Calculated properties

* Cl/Al(110) with 13.3 Cl atoms nm⁻² adsorbed on the originally clean surface, reaction HCl(g) → Cl(surface) + 1/2 H2(g), simulation cell with a 0.90 nm² cross-section parallel to the surface: r2SCAN+rVV10 (remark: this method missed its lab check; a rebuilt layer, which a real surface needn't reach) mean differential reaction energy over the range from zero to this coverage -1.45 eV
* (2×1)-reconstructed Si(100) with OH/H-capped dimers (one of each per dimer, every OH on the same side of the row) after OH→Cl exchange of 3.4 per nm², reaction OH(surface) + 1/2 Cl2(g) → Cl(surface) + 1/2 O2(g) + 1/2 H2(g), simulation cell with a 1.18 nm² cross-section parallel to the surface: rev-vdW-DF2//r2SCAN+rVV10 (remark: r2SCAN+rVV10 missed its lab check on metals) mean differential reaction energy over the range from zero to this coverage 1.36 eV
* Cl/Cu(100) with 1.0 Cl atoms nm⁻² adsorbed on the originally clean surface, reaction Cl(g) → Cl(surface), simulation cell with a 1.01 nm² cross-section parallel to the surface: r2SCAN+rVV10 (remark: this method missed its lab check) mean differential reaction energy over the range from zero to this coverage -3.79 eV
* Br/Mo(110) with 3.6 Br atoms nm⁻² adsorbed on the originally clean surface, reaction HBr(g) → Br(surface) + 1/2 H2(g), simulation cell with a 0.84 nm² cross-section parallel to the surface: RPBE//r2SCAN+rVV10 (remark: r2SCAN+rVV10 missed its lab check) mean differential reaction energy over the range from zero to this coverage -1.88 eV
* Br/Ir(111) with 3.9 Br atoms nm⁻² adsorbed on the originally clean surface, reaction HBr(g) → Br(surface) + 1/2 H2(g), simulation cell with a 0.76 nm² cross-section parallel to the surface: r2SCAN+rVV10 (remark: this method missed its lab check) mean differential reaction energy over the range from zero to this coverage -1.50 eV
* rearranged model of amorphous Al2O3 with OH termination in which bromine replaces 3.6 OH groups per square nanometer, reaction OH(surface) + HBr(g) → Br(surface) + H2O(g), simulation cell with a 1.11 nm² cross-section parallel to the surface: HSE06//r2SCAN+rVV10 (remark: not checked against measurements; a rebuilt layer, which a real surface needn't reach; one patch of a glass that a learned potential made) mean differential reaction energy over the range from zero to this coverage -0.21 eV, average ΔE of reaction over the coverage range from 1.8 per nm² to the present coverage -0.09 eV
* initially bare amorphous InGaZnO4, after adsorbing 6.9 H per nm², reaction H(g) → H(surface), 1.16 nm² cell: rev-vdW-DF2//r2SCAN+rVV10 (remark: not checked against measurements; a rebuilt layer, which a real surface needn't reach; one patch of a glass that a learned potential made) mean differential reaction energy over the range from zero to this coverage -2.94 eV
* I/Pt(111) with 7.5 I atoms nm⁻² adsorbed on the originally clean surface, reaction I(g) → I(surface), simulation cell with a 0.80 nm² cross-section parallel to the surface: rev-vdW-DF2//r2SCAN+rVV10 (remark: r2SCAN+rVV10 missed its lab check; a rebuilt layer, which a real surface needn't reach; r2SCAN+rVV10's magnetism here may be an artefact) mean differential reaction energy over the range from zero to this coverage -2.36 eV
* NH2/NH-bearing a-Si3N4 in a rearranged geometry after 1.7 NH2 → F substitutions per nm², reaction NH2(surface) + 1/2 F2(g) → F(surface) + 1/2 N2(g) + H2(g), simulation cell with a 1.16 nm² cross-section parallel to the surface: r2SCAN+rVV10 (remark: not checked against measurements; its edge-sharing tetrahedra may be unusually reactive; one patch of a glass that a learned potential made) mean differential reaction energy over the range from zero to this coverage -2.85 eV
* TiN(111), with a full layer of O in the places of the next N, after adsorbing 3.2 Cl per nm², reaction Cl(g) → Cl(surface), simulation cell with a 0.93 nm² cross-section parallel to the surface: r2SCAN+rVV10 (remark: not checked against measurements; a rebuilt layer, which a real surface needn't reach) mean differential reaction energy over the range from zero to this coverage -3.48 eV
* initially unpassivated InP(110) with hydrogen adsorbed to an areal density of 2.7 atoms/nm², reaction H(g) → H(surface), simulation cell with a 1.47 nm² cross-section parallel to the surface: r2SCAN+rVV10 (remark: this method missed its lab check on metals) mean differential reaction energy over the range from zero to this coverage -2.51 eV
* 2D MoS2 (one monolayer thick) after uptake of 5.7 H atoms per nm², reaction 1/2 H2(g) → H(surface), simulation cell with a 1.40 nm² cross-section parallel to the surface: HSE06//r2SCAN+rVV10 (remark: not checked against measurements; this coverage is unstable against its neighbours, or a lower structure was missed) mean differential reaction energy over the range from zero to this coverage 1.38 eV, average ΔE of reaction over the coverage range from 2.9 per nm² to the present coverage 1.17 eV
* clean (111) surface of cubic bixbyite In2O3 following hydrogen adsorption to a coverage of 2.3 atoms/nm², reaction 1/2 H2(g) → H(surface), simulation cell with a 1.78 nm² cross-section parallel to the surface: rev-vdW-DF2//r2SCAN+rVV10 (remark: not checked against measurements; electrons probably enter the slab's conduction band, so it's sensitive to the cell and method) mean differential reaction energy over the range from zero to this coverage -0.63 eV
* surface obtained by adsorbing 6.2 HCl per nm² on the bare (111) face of bixbyite-structured Y2O3, reaction HCl(g) → HCl(surface, split or whole), simulation cell with a 1.94 nm² cross-section parallel to the surface: HSE06//r2SCAN+rVV10 (remark: not checked against measurements; a rebuilt layer, which a real surface needn't reach) mean differential reaction energy over the range from zero to this coverage -1.88 eV, average ΔE of reaction over the coverage range from 4.6 per nm² to the present coverage -0.72 eV
* Ru(0001) precovered with 1/4 ML O in hcp hollow sites (2×2) after adsorption of 7.9 F atoms per nm², reaction HF(g) → F(surface) + 1/2 H2(g), simulation cell with a 1.01 nm² cross-section parallel to the surface: rev-vdW-DF2//r2SCAN+rVV10 (remark: r2SCAN+rVV10 missed its lab check) mean differential reaction energy over the range from zero to this coverage -0.19 eV
* Si0.5Ge0.5(100)-(2×1), with one H on each dimer atom, after replacing 1.6 H per nm² by F, reaction H(surface) + 1/2 F2(g) → F(surface) + 1/2 H2(g), simulation cell with a 1.23 nm² cross-section parallel to the surface: r2SCAN+rVV10 (remark: this method missed its lab check on metals; one random arrangement of the alloy) mean differential reaction energy over the range from zero to this coverage -3.86 eV
* initially unpassivated GaAs(110) with chlorine adsorbed to an areal density of 3.0 atoms/nm², reaction HCl(g) → Cl(surface) + 1/2 H2(g), simulation cell with a 1.35 nm² cross-section parallel to the surface: rev-vdW-DF2//r2SCAN+rVV10 (remark: r2SCAN+rVV10 missed its lab check on metals; a rebuilt layer, which a real surface needn't reach) mean differential reaction energy over the range from zero to this coverage -0.86 eV
* m-HfO2(001) with 7.6 bridging OH nm⁻², after Br substitution of 5.7 OH nm⁻², reaction OH(surface) + 1/2 Br2(g) → Br(surface) + 1/2 O2(g) + 1/2 H2(g), simulation cell with a 1.05 nm² cross-section parallel to the surface: RPBE//r2SCAN+rVV10 (remark: not checked against measurements) mean differential reaction energy over the range from zero to this coverage 2.01 eV
* reorganized amorphous SiO2 surface with F after removal of 2.8 O/nm² and addition of 2 F in place of each, reaction O(surface) + 2 HF(g) → 2 F(surface) + H2O(g), simulation cell with a 1.45 nm² cross-section parallel to the surface: r2SCAN+rVV10 (remark: not checked against measurements; one patch of a glass that a learned potential made) mean differential reaction energy over the range from zero to this coverage -1.11 eV, average ΔE of reaction over the coverage range from 2.1 per nm² to the present coverage -1.01 eV
* (0001) surface of AlN, three quarters of its topmost aluminum atoms capped by NH2 and the remainder by NH3, after exchanging 1.0 NH2 per square nanometer for chlorine, reaction NH2(surface) + HCl(g) → Cl(surface) + NH3(g), simulation cell with a 1.00 nm² cross-section parallel to the surface: RPBE//r2SCAN+rVV10 (remark: not checked against measurements; the polar slab has an unscreened field) mean differential reaction energy over the range from zero to this coverage -1.06 eV
* hydroxylated monoclinic ZrO2(-111), with 4.5 bridging OH per nm², after replacing 0.8 OH per nm² by Cl, reaction OH(surface) + HCl(g) → Cl(surface) + H2O(g), 1.33 nm² cell: RPBE//r2SCAN+rVV10 (remark: not checked against measurements) mean differential reaction energy over the range from zero to this coverage -0.55 eV
* GaN(0001) with 75% of the surface Ga atoms terminated by OH and 25% by H2O, after adsorption of 3.8 HF/nm², reaction HF(g) → HF(surface, split or whole), simulation cell with a 1.05 nm² cross-section parallel to the surface: RPBE//r2SCAN+rVV10 (remark: not checked against measurements; a rebuilt layer, which a real surface needn't reach; the polar slab has an unscreened field; the starting surface has a lower form) mean differential reaction energy over the range from zero to this coverage -0.65 eV, average ΔE of reaction over the coverage range from 1.9 per nm² to the present coverage -0.54 eV
* hydroxylated (0001) surface of wurtzite ZnO with 5.6 nm⁻² bridging OH, after F-for-OH exchange of 0.9 nm⁻², reaction OH(surface) + 1/2 F2(g) → F(surface) + 1/2 O2(g) + 1/2 H2(g), simulation cell with a 1.08 nm² cross-section parallel to the surface: RPBE//r2SCAN+rVV10 (remark: not checked against measurements; the polar slab has an unscreened field) mean differential reaction energy over the range from zero to this coverage -0.78 eV
* initially bare NiAl(110), after adsorbing 1.1 Cl per nm², reaction 1/2 Cl2(g) → Cl(surface), 0.92 nm² cell: rev-vdW-DF2//r2SCAN+rVV10 (remark: r2SCAN+rVV10 missed its lab check) mean differential reaction energy over the range from zero to this coverage -1.85 eV